* AlSb (space group F-43m), Ge on Al's site, charge +1: DFT-HSE06 (remark: its small supercell probably lowers the symmetry) on-site IFC of Ge (softest axis) 9.7 eV/Å², intermediate principal on-site spring constant k_mid of germanium 9.8 eV/Å², on-site IFC of Ge (stiffest axis) 9.8 eV/Å²
* cubic GaSb, Ge at the Sb position (Ge_Sb), defect charge of -1: DFT-HSE06 isotropic on-site force constant of Ge 10.8 eV/Å²
* β-Si3N4 (space group P63/m), Ge on Si's site, neutral: DFT-HSE06 on-site IFC of Ge (softest axis) 31.5 eV/Å², intermediate principal on-site spring constant k_mid of germanium 34.7 eV/Å², on-site IFC of Ge (stiffest axis) 38.5 eV/Å²